DFT results

elementary step HfCl4* → HfCl3* + Cl* at the Hf/N-terminated (100) surface of HfN by rev-vdW-DF2 (remark: the program warned about an electronic state) => breaking Hf-Cl bond distance at the TS 3.70 Å, modulus of the imaginary harmonic frequency of the transition structure on a rigid slab 74 1/cm, net Bader charge of the adsorbate at the transition state -1.20 e, ZPE(TS) − ZPE(reactant state) -0.02 eV